Calculated properties

DFT (LDA) predicts that an In2CS(11-20) slab (R3m) (7.6 Å thick film) has an electron affinity χ of 4.6 eV.

DFT (r2SCAN) predicts that a (010) slab of FeB4 (iron tetraboride) (Pnnm) (5.3 Å thick film) (remark: doubtful) has a DOS within ~0.2 eV of EF of 0.436 states/eV per atom.

TPSS predicts that O_N (next to 2 Hf and 4 Zr) in Hf3ZrN4 (P4/mmm) (sublattice concentration 1/16) (remark: doubtful: it includes the strain energy of another functional's geometry) has a substitution energy of -1.2 eV.

DFT-PBEsol predicts that NiCu (P4/nmm) has a DOS within ~0.4 eV of EF of 0.956 states/eV per atom, an electron spin polarization in an energy window around EF of -39.02 % and a maximum atom-resolved spin moment of 0.395 μB.